Calculated properties

[HSEsol] VCl3, sheet (remark: doubtful: this k-mesh is coarse for a metal): valence band maximum below the vacuum level = 7.81 eV
[MACE-MPA-0 (machine-learned potential)] cubic antiperovskite Sr3SiO (Pm-3m, no. 221): ΔE_f = -1.35 eV per atom
[r²SCAN] CoSn2 (I4/mcm, no. 140), (100) in-plane biaxial strain of +1.6%, no out-of-plane cell relaxation: average DOS within approximately ±0.2 eV of the Fermi level = 0.485 states/eV per atom, strain energy = 7.711 meV/atom, average in-plane stress (tensile positive) = 4.109 GPa
[r²SCAN] SnGa4Te7 (Pc, no. 7): atomic volume = 34.5 A^3/atom
[PET-MAD-S 1.6+D3(BJ) (machine-learned potential)] SnPt2S4Se2 (P3m1), +1.5% biaxial strain in the (0001) plane: atomic volume = 21.0 A^3/atom
[HSE06+D3] XeBr2 (I4/mmm, no. 139): mass per unit volume = 2.980 g/cm^3, ⟨d_NN⟩ = 2.721 angstrom, unit-cell parameter a = 5.854 angstrom, cell parameter along the c axis = 9.467 angstrom, first-shell ⟨d⟩ at the Br site = 2.286 angstrom
[PET-OMat-S (machine-learned potential)] Ag4Ga (I-42m): wavenumber of the lowest-lying optical phonon at the Brillouin zone centre (negative if imaginary) = 32.67 cm⁻¹
[PET-MAD-S 1.6 (machine-learned potential)] AgSnBi2Te4 (P2/m, no. 10): bulk elastic modulus = 44 GPa
[N12] CaScTl6 (P4/mmm, no. 123): ΔE_f = -0.13 eV per atom
[LDA] 2H-BaNiO3 (P63/mmc) (remark: doubtful): hole eff. mass (directional harmonic avg.) = 2.180 m₀
[PBEsol] ZrRuMnAl (F-43m, no. 216), +0.8% strain applied along the [001] axis: mass per unit volume = 7.696 g/cm^3, ⟨d_NN⟩ = 2.679 angstrom, shortest Al–X distance (X in the first shell) = 2.679 angstrom, first-shell Al bond distance (max.) = 2.679 angstrom, mean transverse normal strain = -0.271 %
[r²SCAN] AuCuIn2Bi4 (P3m1), +0.5% biaxial strain in the (0001) plane: out-of-plane strain normal to (0001) = -0.643 %
[HSE06] Ba2SrSn3O9 (P4/mmm): calculated bandgap = 2.64 eV
[HSE06] PbSiN2 (I-42d, no. 122), cell parameters taken from CaSiN2: calculated smallest direct gap = 1.613 eV
[LDA] WIr2Co (Amm2, no. 38): average DOS within approximately ±0.2 eV of the Fermi level = 0.778 states/eV per atom, spin polarisation near the Fermi level = 2.26 %, maximum site-projected spin moment = 0.308 μB
[r2SCAN+D3(BJ)] C13H12N2O2 (P-1, no. 2), (001) plane strained biaxially by +1.6%: hole eff. mass (directional harmonic avg.) = 4.447 m₀, strain energy = 0.119 meV/atom, average in-plane stress (tensile positive) = 0.155 GPa